r2SCAN+rVV10 run on amorphous Al2O3 surface bearing 7.2 OH groups per nm², reaction O-H* + MoO2Cl2 → O-MoO2Cl* + HCl at a full inhibitor layer of 1,2,4-triazole (bound by triazole + OH* → C2H2N3* + H2O; 2.7 per nm²), less one molecule per cell,, slab cell with a surface area of 1.11 nm² (remark: one patch of a glass that a learned potential made; the slab has a lower form) finished: r‡(H–Cl) for the reacting atoms = 1.55 angstrom, r‡(Mo–O) for the reacting atoms = 1.90 angstrom, r‡(O–H) for the reacting atoms = 1.22 angstrom, r‡(Mo–Cl) for the reacting atoms = 3.23 angstrom
r2SCAN+rVV10 run on amorphous TiO2 surface bearing 4.1 OH groups per nm², reaction O-H* + MoO2Cl2 → O-MoO2Cl* + HCl at a full inhibitor layer of aniline (bound by aniline + OH* → C6H6N* + H2O; 2.7 per nm²), slab cell with a surface area of 1.46 nm² (remark: one patch of a glass that a learned potential made) finished: r‡(H–Cl) for the reacting atoms = 1.42 angstrom, r‡(Mo–O) for the reacting atoms = 2.07 angstrom, r‡(O–H) for the reacting atoms = 1.39 angstrom, r‡(Mo–Cl) for the reacting atoms = 3.76 angstrom
r2SCAN+rVV10 run on amorphous SiO2 surface bearing 4.1 OH groups per nm², reaction O-H* + HfCl4 → O-HfCl3* + HCl at a full inhibitor layer of 1,2,4-triazole (bound by triazole + OH* → C2H2N3* + H2O; 3.4 per nm²), slab cell with a surface area of 1.45 nm² (remark: one patch of a glass that a learned potential made; the slab has a lower form) finished: r‡(H–Cl) for the reacting atoms = 1.43 angstrom, r‡(Hf–O) for the reacting atoms = 2.23 angstrom, r‡(O–H) for the reacting atoms = 1.43 angstrom, r‡(Hf–Cl) for the reacting atoms = 2.69 angstrom
r2SCAN+rVV10 run on amorphous Si3N4 with 4.3 NH2 and 4.3 NH per nm², reaction [C2H4S2]H* + HfCl4 → [C2H4S2]HfCl3* + HCl at a full inhibitor layer of 1,2-ethanedithiol (bound by ethanedithiol + NH2* → C2H5S2* + NH3; 3.4 per nm²), 1.16 nm² cell (remark: one patch of a glass that a learned potential made; the reference layer relaxed to a lower form; the slab has a lower form) finished: r‡(H–Cl) for the reacting atoms = 1.34 angstrom, r‡(Hf–S) for the reacting atoms = 2.50 angstrom, r‡(S–H) for the reacting atoms = 2.10 angstrom, r‡(Hf–Cl) for the reacting atoms = 3.70 angstrom
r2SCAN+rVV10 run on amorphous HfO2 surface bearing 6.7 OH groups per nm², reaction O-H* + HfCl4 → O-HfCl3* + HCl at a full inhibitor layer of trimethoxy(phenyl)silane (bound by SiPh(OMe)3 + H* → SiC8H11O2* + CH4O; 2.5 per nm²), less one molecule per cell,, slab cell with a surface area of 1.19 nm² (remark: one patch of a glass that a learned potential made; the reference layer relaxed to a lower form) finished: r‡(H–Cl) for the reacting atoms = 1.42 angstrom, r‡(Hf–O) for the reacting atoms = 2.18 angstrom, r‡(O–H) for the reacting atoms = 1.45 angstrom, r‡(Hf–Cl) for the reacting atoms = 3.58 angstrom
r2SCAN+rVV10 run on amorphous Ta2O5 with 4.7 OH per nm², reaction O-H* + MoCl5 → O-MoCl4* + HCl at a full inhibitor layer of aniline (bound by aniline + OH* → C6H6N* + H2O; 3.9 per nm²), less one molecule per cell,, 1.27 nm² cell (remark: one patch of a glass that a learned potential made; the slab has a lower form) finished: r‡(H–Cl) for the reacting atoms = 1.37 angstrom, r‡(Mo–O) for the reacting atoms = 2.26 angstrom, r‡(O–H) for the reacting atoms = 1.52 angstrom, r‡(Mo–Cl) for the reacting atoms = 2.66 angstrom
r2SCAN+rVV10 run on pristine (100) surface of TiN, reaction [C4H9O3P]H* + MoO2Cl2 → [C4H9O3P]MoO2Cl* + HCl at a full inhibitor layer of butylphosphonic acid (bound by BuPO3H2 → PC4H10O3* + ½ H2; 5.6 per nm²), less one molecule per cell,, slab cell with a surface area of 1.78 nm² finished: r‡(H–Cl) for the reacting atoms = 1.37 angstrom, r‡(Mo–O) for the reacting atoms = 2.07 angstrom, r‡(O–H) for the reacting atoms = 1.59 angstrom, r‡(Mo–Cl) for the reacting atoms = 2.73 angstrom